First-principles data

Task: estimate the WC result for a neutral Cr-on-Au antisite in AuCrS2 [R-3m] (32-atom cell).
Answer: net μ_spin per cell 5 μ_B and largest local magnetic moment (spin contribution) 4.117 μ_B